{"compound": "fluorite calcium difluoride", "system": "interstitial Pt atom", "method": "DD-RSH-CAM", "shortest Pt–F bond length, q = +2 [angstrom]": 2.17, "shortest Pt–F bond length, q = +1 [angstrom]": 2.24, "shortest Pt–F bond length, q = 0 [angstrom]": 1.97, "shortest Pt–Ca bond length, q = -2 [angstrom]": 2.53}
{"compound": "monoclinic hafnium dioxide", "space_group": "P21/c", "system": "Al–W complex (Al(Hf)–W(Hf)), charge state -1, total spin 1, approximate point group C1", "method": "HSE06", "net spin magnetization summed over all Al sites [electrons]": 0.01, "net spin magnetization summed over all Hf sites [electrons]": 0.05, "net spin magnetization summed over all O sites [electrons]": 0.42, "net spin magnetization summed over all W sites [electrons]": 1.52}